DFT results

* SrGeWO6 (space group P312, no. 149): r2SCAN ab-plane effective electron mass 0.63 m_0, c-axis electron effective mass 4.0 m_0
* Sc8Ru2Sn intermetallic (space group Imm2, no. 44): r2SCAN unscreened free-carrier plasma energy ħω_p 1.53 eV, minimum Drude plasma frequency over polarization directions 1.18 eV, first (lowest) plasmon energy 13.16 eV, solar absorptivity of the opaque material 48 %, visible light transmittance of a 10 nm film 24 %, width of the energy range where the principal components of Re ε differ in sign 0.00 eV